DFT results

Q: What does PBE0-D3(BJ)/SMD//B3LYP-D4 with 12 explicit outer waters give for the reaction [WO2(OH)2(H2O)2] + H4SiO4 ⇌ [WO2(H3SiO4)(OH)(H2O)2] + H2O in aqueous solution (ligand, in any protonation state: silicate) (remark: not checked against measurements, and ωB97M-V/SMD's mean absolute error on binding constants is 1.8 log units)?
A: The log K at 25 °C is 0.9.

Task: estimate the DFT-r2SCAN result for WC-type MoP (r²SCAN geometry).
Answer: product of bulk resistivity and electron mean free path for current along a, with constant mean free path 13.0 ×10⁻¹⁶ Ω m², (ρ₀λ)_c, constant mean free path 9.16 ×10⁻¹⁶ Ω m² and ρ0λ from the directionally averaged conductivity in the constant-mean-free-path approximation 11.4 ×10⁻¹⁶ Ω m²

Task: estimate the ωB97M-V/SMD//B3LYP-D4 result for the second intermediate in the aqueous cleavage of the B-O bond of B(OH)2-OSi(OH)3 (a cluster model of borosilicate glass) by HF2⁻ with NH4⁺ (3 further explicit waters, etchant at 1 mol/L, its parts already together, associative path; at this point: adduct).
Answer: WBI(B–O_leaving) 0.51, central B atomic charge (IAO) 0.96 e, IAO partial charge of the leaving oxygen atom -0.79 e and WBI(B–F, new bond) 0.73

Task: estimate the HSE06 on r²SCAN geometries result for an O atom (bonded to 2 In and 1 Zn; to 3 In and 1 Zn without the defect; 3.51 Å from the defect) at an O vacancy (charge 0; the missing O was bonded to 2 In and 1 Zn; nearest metals In at 1.8 Å, Zn at 2.2 Å, In at 2.5 Å, Ga at 3.3 Å and In at 3.6 Å) in a-InGaZnO4 (low density, 4.75 g/cc) (remark: such values missed their lab check; a learned potential made the glass; includes a lasting rearrangement of the glass).
Answer: ¹⁷O quadrupolar coupling constant C_Q 4.00 MHz

Q: What does r²SCAN-D4//ωB97X-D3(BJ) give for gaseous ZnMe(NCO) (name: (isocyanato)(methyl)zinc) (remark: not checked against measurements)?
A: The adiabatic ionization potential is 10.11 eV, the adiabatic electron affinity (EA_a) is 0.32 eV and the anion VDE is 1.42 eV.

Q: What does rev-vdW-DF2 give for the reaction CHCHCC(C)O* + O* → CCHCC(C)O* + OH* on Ir(211) (remark: this method missed its lab check)?
A: The activation energy relative to the separately adsorbed reactants is 1.95 eV.

Q: What does RPBE ΔSCF on r²SCAN+rVV10 geometries give for a surface Al atom (bonded to 6 Al, and to Cl and Mo of the adsorbate; 0.3 Å above the adsorbate-free surface's top heavy atom) beside the adsorbed product of the step MoOCl4 → MoOCl3* + Cl* on bare Al(111) surface (at a coverage of 0.91/nm²) (remark: its lab check passed, but had no case like this; the product may have lower forms)?
A: The Al 2p3/2 core-electron binding energy (CEBE) from EF on a scale anchored to one measured line is 73.11 eV and the Al 2p3/2 core-level shift with respect to the substrate line is 0.46 eV.

Task: estimate the rev-vdW-DF2 result for an ordered monolayer of the carboxylic acid C12H24O2 (R-COOH → RCOO* + H*, R = undecyl, H* on a surface anion) on clean monoclinic WO3(001) (areal density 1.84 nm⁻², 1-molecule supercell) (remark: protons moved, so the layer isn't quite the equation's product).
Answer: number of gauche torsions along the tails, Ng 0 per cell, average number of bonds between adsorbate and surface, Nb 1 per molecule and O–W adsorption bond length (O of the molecule, W of the surface) 2.17 Å